Calculated properties

Q: What does r2SCAN+rVV10 give for rubidium plutonium oxide (Rb4PuO4) (C2/m)?
A: The modulus of the Pu atomic spin moment with SO coupling is 2.53 Bohr magnetons.